| crystal | system | theory | remark | result |
|---|---|---|---|---|
| the gas-phase ligand exchange MoO2Cl2 + Si2H6 → MoH(O)2Cl + SiH3SiH2Cl | - | transition-state theory with Eckart tunneling on PW6B95-D3(BJ)//ωB97X-D3(BJ) | not checked against measurements | log10 of the high-pressure-limit rate constant (cm³ molecule⁻¹ s⁻¹) at 100 °C -29.0; log10 of the high-pressure-limit rate constant (cm³ molecule⁻¹ s⁻¹) at 200 °C -25.9; log10 of the high-pressure-limit rate constant (cm³ molecule⁻¹ s⁻¹) at 300 °C -23.9; log10 of the high-pressure-limit rate constant (cm³ molecule⁻¹ s⁻¹) at 400 °C -22.4 |
| amorphous Si₃N₄ surface with 4.3 NH₂ nm⁻² and 4.3 NH nm⁻² | reaction [C2H3O2]* + Mo(PhEt)2 → [C2H3O2]Mo(PhEt)* + PhEt (Mo(PhEt)2 = bis(ethylbenzene)molybdenum) at a full inhibitor layer of acetic acid (bound by AcOH + NH2* → C2H3O2* + NH3; 4.3 per nm²), less one molecule per cell,, 1.16 nm² periodic slab model | rev-vdW-DF2//r2SCAN+rVV10 | not checked against measurements; its edge-sharing tetrahedra may be unusually reactive; one patch of a glass that a learned potential made; the slab has a lower form | reaction energy from the separated reactants to the separated products 0.49 eV |